Calculated properties

RbVOBr3Cl in P1 / HSE06 / bulk modulus B0 5 GPa